First-principles data

| compound | space group | system | theory | remark | result |
|---|---|---|---|---|---|
| YTaN2O | Pnma | (110) surface, 9.2 Å film | TM | - | E_vac − E_VBM 5.4 eV |
| Mo3 Nb3 Pt2 | R32 | - | DFT (r2SCAN) | - | formation energy from the elements -0.3 eV atom⁻¹ |
| MnFeGe | Pmmn | (010) surface, 7.5 Å film | mBEEF | - | calculated energy band gap 0.0 eV |
| Cu10Hg4AlGa | Cmmm | - | HISS | - | atomic volume 14 Å^3/atom |
| Au1 Co2 Cu1 Sn4 (10-10) surface | P-3m1 | 3.5 Å film | hybrid DFT (HSE06) | doubtful: it includes the strain energy of another functional's geometry | surface energy 0.5 J/m^2 |
| As1 Bi2 S1 (11-20) surface | R-3m | 8.0 Å film | hybrid DFT (HSE06) | - | N(E) within ~0.2 eV of E_F 0.331 states/eV per atom |
| β-Mn3Al9Si | - | - | r²SCAN+rVV10 | doubtful: the moment doesn't fit the electron count, so bands are partly filled on this k-mesh | largest atomic spin magnetic moment 1.961 μ_B |
| Au2 Ga1 La1 Si1 (100) surface | P4/nmm | 10.8 Å film | WC | - | N(E) within ~0.2 eV of E_F 0.501 states/eV per atom |